{"compound": "tetragonal (P42/nmc) HfO2 supercell with 6.25 Y atoms per 100 cation sites and 1.56 compensating vacancies per 100 O sites, with the dopants filling consecutive cation planes stacked along [001] of the polar phase", "system": "stress-free, Hf30Y2O63 cell", "method": "DFT-LDA", "remark": "the same calculation in r2SCAN+rVV10 missed its lab check; the cell is held, and may deform if free", "mean static k value at fixed strain": 40.4, "lowest principal clamped static permittivity ε^S": 21.9, "intermediate principal static dielectric constant at constant strain": 47.5, "ε_max^S (static, largest principal value)": 51.9}
{"compound": "t-ZrO2:La (P42/nmc) with 6.25% La on the cation sublattice and 1.56% charge-compensating V_O on the O sublattice", "system": "clamped to the polar phase's (111) plane at 0% biaxial strain, in its own lowest orientation, one quasi-random Zr30La2O63 cell", "method": "HSE06 on r2SCAN+rVV10 geometries", "remark": "not checked against measurements", "calculated bandgap (counting any defect levels) [eV]": 5.51}
{"compound": "hydroxylated (1-102) surface of α-Al2O3 at OH coverages of 4.1 nm⁻² (terminal) and 4.1 nm⁻² (bridging)", "system": "band of the Al-O stretch of OH bonded to Al (mixed with the motion of the slab's own bonds; 5 modes per cell), 1.2 nm² cell", "method": "DFT (PBEsol)", "remark": "such values missed their lab check in r2SCAN+rVV10", "intensity-weighted average harmonic wavenumber [cm-1]": 646}
{"compound": "Ta(CH3)3Cl* → Ta(CH3)3* + Cl* on the N-terminated ε-TaN(10-11) surface", "method": "RPBE//rev-vdW-DF2", "remark": "this method puts whole depositions too far uphill", "Δ_rE for separately adsorbed species [eV]": -0.42}
{"compound": "GaAs", "system": "substitutional Si impurity at the As site", "method": "DD-RSH-CAM", "remark": "spin-orbit coupling matters here, and is left out; may be too deep; this method missed its lab check", "(0/-) defect level above the top of the valence band [eV]": 0.26, "(0/-) defect level below the bottom of the conduction band [eV]": 1.31, "observed": "GaAs (F-43m): defect level above the valence band 35.2 meV (for Si, acceptor, As site), defect level above the valence band 0.035 eV (for Si, simple acceptor)"}
{"compound": "In-Ga-Zn oxide (amorphous, 1:2:1 metal atomic ratio)", "system": "In atom (bonded to 5 O; 3.47 Å from the defect) at interstitial H (charge +1; as a hydroxyl; nearest metals In at 2.7 Å, Ga at 2.9 Å, In at 2.9 Å, Ga at 3.2 Å and Ga at 3.3 Å)", "method": "r2SCAN meta-GGA", "remark": "such values missed their lab check, which had only other elements; a learned potential made the glass; includes a lasting rearrangement of the glass", "¹¹⁵In C_Q [MHz]": 223, "EFG asymmetry parameter η": 0.73}
{"compound": "SiO2(101) (α-cristobalite, 4.9 single silanols/nm²)", "system": "band of the rock of CH2 bonded to C and Si (mixed with the antisymmetric Si-O stretch of O bonded to C and Si; the higher in wavenumber of 2 such; one mode per cell) at the reacting site after the step O-H* + Si(nPr)(OMe)3 → O-Si(nPr)(OMe)2* + MeOH, 1.6 nm² cell", "method": "DFT (PBEsol)", "remark": "not checked against measurements; the product may have lower forms", "IR intensity per cell with the field normal to the surface [km/mol]": 0.1}
{"compound": "short-circuited Ag(001)/KNbO3(001)/Ag(001) capacitor with a tetragonal P4mm film", "system": "16 cation planes thick, ending in NbO2 below and KO above, fcc Ag strained to fit the film, abrupt single-domain model, polarized toward the top interface, reached by spontaneous reversal from the opposite polarity", "method": "LDA on r2SCAN+rVV10 geometries", "remark": "the same calculation in HSE06 missed its lab check; sensitive to the k-mesh; carriers spilled into the film in r2SCAN+rVV10, so barriers and fields reflect a pinned band edge, not the interface", "n-type SBH (polarization away from the interface) [eV]": -0.60, "electron barrier height for polarization directed toward the interface [eV]": 0.49, "p-type Schottky barrier with polarisation pointing away from the interface [eV]": 2.13, "hole injection barrier at the electrode to which the polarization points [eV]": 1.05}
{"compound": "the gas-phase dissociative electron attachment e⁻ + B(O)H → BO⁻ + H", "method": "B2GP-PLYP-D3(BJ)//ωB97X-D3(BJ)", "remark": "not checked against measurements", "thermodynamic threshold energy at 0 K [eV]": 2.27}
{"compound": "cubic Mo2Hf", "space_group": "Fd-3m", "system": "r2SCAN structure", "method": "PBEsol + Boltzmann transport with a constant relaxation time", "remark": "the same calculation in r2SCAN missed its lab check on Hall coefficients for a constant mean free path", "low-field Hall coefficient R_0 at T = 295 K [×10⁻¹⁰ m³/C]": 1.25}
{"compound": "In-Ga-Zn oxide (amorphous, 2:1:1 metal atomic ratio)", "system": "O atom (bonded to 3 In and 1 Ga at 1.97 to 2.34 Å), defect-free, quenched sample 2", "method": "LAK on r2SCAN geometries", "remark": "such values missed their lab check; a learned potential made the glass", "¹⁷O quadrupole coupling C_Q (eQV_zz/h) [MHz]": -3.56}
{"compound": "Al-doped polar orthorhombic HfO2 (Pca2₁) with Al on 6.25% of cation sites, compensating vacancies on 1.56% of O sites, and the dopants filling adjacent cation planes normal to b in turn", "system": "stress-free, Hf30Al2O63 cell", "method": "DFT (PBEsol)", "remark": "not checked against measurements", "a lattice parameter [angstrom]": 5.228, "unit-cell parameter b [angstrom]": 5.005, "c-axis lattice parameter [angstrom]": 5.044}